First-principles data

When the (100) face of La₅SnTe₄ (I4/m) (10.2 Å film) is calculated with HSE03, the calculated band-gap energy is 0.0 eV.

We ran DFT-r2SCAN on the (001) surface of IrAsTe (P21/c) (15.5 Å film) and found that its calculated band-gap energy is 0.5 eV.

We ran DFT-r2SCAN on the (010) surface of IrSnTe4 (C2/m) (6.1 Å film) and found that its calculated band-gap energy is 0.0 eV.

When Ti₇Rh (Immm) is calculated with HISS, the calculated band-gap energy is 0.0 eV.

We ran HISS on the (010) face of double perovskite La₂CoPtO₆ (11.6 Å film) and found that its calculated band-gap energy is 2.0 eV.

When the (11-20) face of SrRuGe₃ (P6₃/mmc) (9.2 Å film) is calculated with HISS, the calculated band-gap energy is 0.0 eV.

When BaCaTiSe₄ (P2₁/m) is calculated with DFT-PBEsol, the calculated band-gap energy is 1.5 eV.

When the (010) surface of Cs2PdS2 (Immm) (14.7 Å film) is calculated with r2SCAN+SOC, the calculated band-gap energy is 0.9 eV.

When Pb3TeSeBr2 (P-1) is calculated with optPBE-vdW, the calculated band-gap energy is 1.1 eV.

When the (100) face of BaAg₃Sn (I4mm) (9.9 Å film) is calculated with DFT-HSE06, the calculated band-gap energy is 0.0 eV.

When the (11-20) face of AuCu₅Sn₆ (P-31m) (7.2 Å film) is calculated with BLYP, the calculated band-gap energy is 0.0 eV.

We ran DFT (LDA) on the (101) face of Mg₂PdSn₂ (I4₁/amd) (9.1 Å film) and found that its calculated band-gap energy is 0.0 eV.